First-principles data

[r2SCAN + transition-state theory with a kT/h prefactor] a Si dangling bond (backed by two C and one O) near the interface of SiO2 on 3C-SiC(001), 0.8 Å into the 3C-SiC from interface 1, total charge 0, reaction: Si• + HF → Si-F + H (remark: one path at one site in one model; the released atom ends up bonded, not free; not checked against measurements): log10 of the zero-point-corrected forward rate per second (at 125 °C) = -5.2, log10 of the zero-point-corrected forward rate per second (at 400 °C) = 2.4